BaMg₂S₃SeSr (Pmm2, no. 25) | r²SCAN+D3(BJ) | E_f -2.1 eV atom⁻¹
InMgNiRh (F-43m, no. 216) | DFT-PBEsol | E_f -0.3 eV atom⁻¹
Bi₂SbY₃ (P-3m1, no. 164) | r²SCAN+SOC | E_f -1.2 eV atom⁻¹
S₄VW (Amm2, no. 38) | r²SCAN+D3(BJ) | E_f -1.1 eV atom⁻¹
MoTe₄V (P-6m2, no. 187) | DFT-PBEsol (remark: doubtful: it includes the strain energy of another functional's geometry) | E_f -0.2 eV atom⁻¹
MoP₃ReTa (Cm, no. 8) | DFT-r2SCAN | E_f -0.6 eV atom⁻¹
ZrNbSi (Ima2) | WC | E_f -0.7 eV atom⁻¹
BiCu₂LaO₂Te₂ (P4mm, no. 99) | MS-B86bl | E_f -1.2 eV atom⁻¹
CaBiS2Br (C2/m) | PBEsol+D3(BJ) (remark: doubtful: it includes the strain energy of another functional's geometry) | E_f -1.4 eV atom⁻¹
AuPd₂ (I4/mmm, no. 139) | RPA@r²SCAN | E_f 0.0 eV atom⁻¹
wolframite-type ScTaO4 (P2/c) | DFT-PBEsol | E_f -3.3 eV atom⁻¹
Al₃Ir₂Mg₃Rh (P-62m, no. 189) | DFT-HSE06 | E_f -0.7 eV atom⁻¹
Al₂Ir (Fm-3m, no. 225) | DFT-r2SCAN | E_f -0.8 eV atom⁻¹
CuGaO₄Sn₂ (C2/m, no. 12) | optB88-vdW | E_f -1.4 eV atom⁻¹
As₂F₂H₄Sn (C2/m, no. 12) | DFT-PBEsol (remark: doubtful: it includes the strain energy of another functional's geometry) | E_f -0.5 eV atom⁻¹
Ga₂HfIr₄Zr (Cmmm, no. 65) | SevenNet-l3i5 (machine-learned potential) | E_f -0.7 eV atom⁻¹